Simulation summary

CoZnZr (Imma)
functional: r²SCAN
mean atomic volume: 15.3 Å3/atom

Cr5Si (P-3m1), (11-20) surface
functional: r²SCAN
work function φ: 4.78 eV